Compound & Space group & Case & Theory & Remark & net spin moment [μB/atom] \\
\hline
CoAg2Cu2 & I4/mmm, #139 & biaxially strained by +2% in the (001) plane, cell otherwise fixed & DFT-LDA & - & 0.28 \\
CoAg4Cu3 & P3m1, #156 & - & r2SCAN meta-GGA & - & 0.24 \\
MgCr3VSe8 & R3m & - & HSE06 hybrid DFT & - & 0.69 \\
FeRhPd2 & P4/mmm, #123 & - & TPSS & - & 1.15 \\
CrCu3 & Pm-3m, #221 & - & HSE06 hybrid DFT & not the ground state & 1.15 \\
RuPtCoAl3 & P4mm, #99 & +3% biaxial strain parallel to (001) & BLYP & - & 0.05 \\
Fe3Co6Ni2Pd4 & P1 & - & DFT (PBEsol) & - & 1.39 \\
Co2WAl2 & I4/mmm, #139 & - & r2SCAN meta-GGA & - & 0.78 \\